formula, symmetry, system, theory, result
Ag2RuCl6, P-1, -, r²SCAN+rVV10, energy separation to the next valence band of the same spin 0.26 eV
monoclinic AuSbAs2, "C2/m, no. 12", -, r²SCAN, real part of the dielectric constant at a wavelength of 633 nm -11; imaginary dielectric function ε2(633 nm) 22
monoclinic La4IrPtI2, "P2/m, no. 10", 193Ir Mössbauer parameters, r²SCAN+rVV10, Ir isomer shift relative to Ir metal 3.74 mm/s
hexagonal Lu5Pt3, "P6_3/mcm, no. 193", -, r²SCAN, atomic volume 22 Å³/atom
orthorhombic NaTa3N5, "Cmcm, no. 63", -, r²SCAN, number of electrons in occupied 5d states per Ta atom 2.7; occupied Ta 5d band center relative to the Fermi level -5.68 eV; number of electrons in occupied 2p states per N atom 4.2; occupied N 2p band center relative to the Fermi level -5.05 eV
monoclinic Mo5C2, "C2/c, no. 15", -, r²SCAN, optical absorption per unit volume of a small spherical particle in water between 400 and 700 nm 9.6 μm²/μm³; optical absorption per unit volume of a small spherical particle in water between 700 and 1350 nm 3.9 μm²/μm³
rhombohedral NiO2, "R-3m, no. 166", -, r²SCAN+U+rVV10, number of electrons in occupied 3d states per Ni atom 7.9; occupied Ni 3d band centre relative to the VBM -3.55 eV; number of electrons in occupied 2p states per O atom 4.7; occupied O 2p band centre relative to the VBM -2.96 eV
Sr3YCrO6, R-3c, -, r²SCAN+U, Bader partial charge averaged over Sr sites 1.58 e; Bader partial charge averaged over Y sites 2.10 e; Bader partial charge averaged over Cr sites 1.77 e; Bader partial charge averaged over O sites -1.43 e
Na3LaPu2Se6, C2/m, -, r²SCAN+rVV10, Pu–Se nearest-neighbor distance 2.93 angstrom; La–Se nearest-neighbor distance 2.99 angstrom; Na–Se nearest-neighbor distance 3.01 angstrom
tetragonal Ca2Zn3Ga5, "P-4m2, no. 115", -, r²SCAN, ε2 at 3 eV excluding the intraband (Drude) term 22; ε2 at 5 eV excluding the intraband (Drude) term 6.1
monoclinic BaLaAlS4, "P2_1/m, no. 11", -, r²SCAN+rVV10, effective mass of holes in the b direction 0.28 m₀; effective mass of holes at 7° to the a-axis 3.0 m₀; hole effective mass at 7° from the normal to the ab plane 9.6 m₀
orthorhombic MgScCrS4, "Imma, no. 74", -, r²SCAN, number of electrons in occupied 3d states per Sc atom 1.6; number of electrons in occupied 3d states per Cr atom 4.6; occupied Cr 3d band centre relative to the VBM -1.84 eV; number of electrons in occupied 3p states per S atom 4.9; occupied S 3p band centre relative to the VBM -2.30 eV
tetragonal Sc4MgIr5, "P4/mmm, no. 123", -, r²SCAN, optical absorption per unit volume of a small spherical particle in water between 400 and 700 nm 23 μm²/μm³; optical absorption per unit volume of a small spherical particle in water between 700 and 1350 nm 4.0 μm²/μm³
monoclinic Ag2IrCl8, "C2/m, no. 12", -, HSE, theoretical minimum direct energy gap 1.04 eV
tetragonal ScSnMoO6, "P4_2nm, no. 102", -, r²SCAN+U, maximum spin moment within an atomic sphere 0.55 μ_B; mean spin-splitting energy over the uppermost 1 eV of the occupied bands 0.015 eV; splitting between spin-up and spin-down bands averaged over the bottom 1 eV of empty states 0.056 eV; energy difference E_non-AM − EAM between the most stable non-altermagnetic and altermagnetic orders 0.2 meV per magnetic atom
C30H32N6O2, P-1, -, r²SCAN+rVV10, O-site Vzz 17.5 ×10²¹ V/m²; quadrupole asymmetry parameter for oxygen 0.66; magnitude of e²qQ/h at the O site 10.8 MHz; highest O NQR frequency 3.03 MHz